When rhombohedral perovskite CrLaO3 (at 600 K) is calculated with r2SCAN+U, the phonon frequency below which 50% of the heat is carried is 177 cm^-1 and the phonon frequency below which 90% of the heat is carried is 404 cm^-1.
When Rh3CaB2 [P6/mmm] is calculated with r2SCAN, the resistivity ρa at T = 300 K is 11 micro-ohm cm and the resistivity parallel to c at 300 K is 7.1 micro-ohm cm.
We ran HSE06 + spin-orbit coupling on mobile electrons in cubic carnegieite AlNaSiO4 and found that its Seebeck coefficient (1e+18 cm⁻³ doping, 600 K) is -497 μV K⁻¹, its Seebeck coefficient (1e+19 cm⁻³ doping, 600 K) is -302 μV K⁻¹ and its Seebeck coefficient (1e+20 cm⁻³ doping, 600 K) is -127 μV K⁻¹.
When pirquitasite (SnZnAg2S4) [I-4] is calculated with r2SCAN, the highest longitudinal piezoelectric constant e is 0.35 C/m², the maximum longitudinal piezoelectric strain coefficient is 7.7 pC/N, the maximum shear piezoelectric charge constant is 16.2 pC/N, the absolute hydrostatic piezoelectric constant dh is 0.0 pC/N, the effective g33 along the optimum direction is 86.4 mV m/N and the largest squared electromechanical coupling coefficient for thickness vibration is 1.5 %.
We ran r2SCAN+rVV10 on (C4H8N10)Cl2·2H2O [P-1] and found that its highest lattice vibrational frequency is 3559 cm^-1, its maximum ωLO(Γ) is 3542 cm^-1, its arithmetic mean of the phonon frequencies is 1063 cm^-1, its θD (from mean phonon frequency) is 2039 K, its maximum phonon gap width Δω_max is 1151 cm^-1 and its zero-point vibrational energy (ZPVE) is 197.6 meV per atom.
We ran r2SCAN on Co3GdB2 [P6/mmm] and found that its phonon frequency ω of the mode with the highest Raman intensity is 556 cm^-1.
When double perovskite RuNiY2O6 (at 600 K) is calculated with r2SCAN+U, the phonon frequency below which 50% of the heat is carried is 66 cm^-1 and the phonon frequency below which 90% of the heat is carried is 236 cm^-1.
When CdAg2GeS4 [I-42m] is calculated with r2SCAN, the pressure coefficient of the highest-frequency mode is 7.8 cm-1/GPa, the mode Grüneisen parameter γ of the highest optical phonon is 1.30, the lowest mode Grüneisen constant from 50 cm-1 upwards is 0.0 and the B is 62 GPa.
When BaMo(BO3)2 [P-1] is calculated with r2SCAN+U (remark: without LO-TO splitting), the highest phonon wavenumber at q = 0 (without LO–TO splitting) is 1278 cm^-1.
When p-type transport in TaYO4 [P2_1/c] is calculated with r2SCAN + spin-orbit coupling, the Seebeck coefficient (1e+18 cm⁻³ doping, 600 K) is 733 μV K⁻¹, the Seebeck coefficient (1e+19 cm⁻³ doping, 600 K) is 535 μV K⁻¹, the Seebeck coefficient (1e+20 cm⁻³ doping, 600 K) is 338 μV K⁻¹ and the Seebeck coefficient (1e+21 cm⁻³ doping, 600 K) is 148 μV K⁻¹.
When PbYCuS3 [Pnma] (at 300 K) is calculated with r2SCAN, the Λ_median of heat-carrying phonons is 2.2 nm, the thermal-conductivity-weighted median phonon group velocity is 1.7 km/s and the median heat-carrier lifetime is 1.4 ps.
When Sb2Si3O9 [P6_3/m] (at 300 K) is calculated with r2SCAN+rVV10, the force from third-order IFCs as % of that from second-order IFCs at classical thermal displacements is 13, the percentage contribution of four-phonon processes to the scattering of heat-carrying phonons is 18 and the off-diagonal contribution to lattice thermal conductivity in percent is 13.